## oxygen vacancy with incorporated fluorine near the interface between amorphous Al2O3 and the amorphous InGaZnO4 beneath it, at a depth of 5.1 Å in amorphous Al2O3 from interface 1
HSE06 hybrid DFT results
remark: one site in one model; a nearby site is lower; a lower state of another sort isn't counted; a lower structure may be missing; not checked against measurements
F binding energy with EF at the valence band edge of a-InGaZnO4 (free-atom reference, positive = bound): 3.52 eV
binding energy of F relative to a free F atom (positive if bound), Fermi level at midgap of amorphous InGaZnO4: 4.83 eV
energy released on binding a free F atom, with the Fermi level at the conduction-band minimum of amorphous InGaZnO4: 6.14 eV

## N-for-O substitution with extra F near the interface of a-SiO2 capping a-InGaZnO4 (model 2), at a depth of 1.5 Å in amorphous InGaZnO4 from interface 1
r2SCAN meta-GGA results
remark: one site in one model; an unsure charge correction; includes a wider rearrangement of the stack; not checked against measurements
binding energy Eb referenced to an isolated F atom, positive for a bound state, with the defect charge unchanged at +3: 4.08 eV
F binding energy with EF at the valence band edge of a-InGaZnO4 (free-atom reference, positive = bound): 4.08 eV